DFT results

| formula | method | remark | common logarithm of the high-pressure limiting rate coefficient in cm³ molecule⁻¹ s⁻¹ at 100 °C | common logarithm of the high-pressure limiting rate coefficient in cm³ molecule⁻¹ s⁻¹ at 200 °C | common logarithm of the high-pressure limiting rate coefficient in cm³ molecule⁻¹ s⁻¹ at 300 °C | common logarithm of the high-pressure limiting rate coefficient in cm³ molecule⁻¹ s⁻¹ at 400 °C |
|---|---|---|---|---|---|---|
| the gas-phase silylation VOCl3 + Si2H6 → VO(SiH3)Cl2 + SiH3Cl | transition-state theory with Eckart tunneling on r2SCAN-D4//ωB97X-D3(BJ) | not checked against measurements | -36.1 | -31.6 | -28.6 | -26.4 |
| CuI + SiH3 → Cu + SiH3I abstraction channel in the gas phase | transition-state theory with Eckart tunneling on r2SCAN-D4//ωB97X-D3(BJ) | not checked against measurements; overstated, as the saddle lies below the reactants | -9.4 | -9.4 | -9.4 | -9.5 |